Simulation summary

| Formula | Space group | Theory | Remark | net magnetization [μB/atom] |
|---|---|---|---|---|
| CaVF6 | Fm-3m | r²SCAN+U | the magnetic order is undecided | 0.12 |
| PbYCl5 | P63/mmc | r²SCAN+rVV10 | - | 0.00 |
| CrVO3 | R-3 | DFT (PBE) | - | 0.00 |
| Eu2SeF2 | I4/mmm | DFT (r2SCAN) | the magnetic order is undecided | 2.80 |
| Ti3Pt4Sb4 | P-43m | DFT (r2SCAN) | - | 0.00 |
| CdAu2I4 | I41/a | DFT (PBE) | - | 0.00 |
| Sr2LuSbO6 | I4/m | DFT (r2SCAN) | - | 0.00 |
| RaPtI6 | C2/c | r²SCAN+rVV10 | - | 0.00 |
| Li2NiZrO4 | I-4m2 | DFT (r2SCAN) | - | 0.00 |
| NaZrS2 | R-3m | DFT (r2SCAN) | - | 0.00 |
| Cu2WSe4 | I-42m | HSEsol | - | 0.00 |
| LaAgSn | P63mc | DFT (PBE) | - | 0.00 |